[PBEsol on r²SCAN+rVV10 geometries] a free-standing (101) film of 8 cation layers cut from polar orthorhombic (Pca21) HfO2, polar axis c, with 3 HCl taken up on each face per 36 Å² cell (remark: not checked against measurements; it may have no barrier to the lower form; sensitive to the arrangement of H; only metastable): vacuum level of the positively polarized surface relative to the negatively polarized surface = -0.53 eV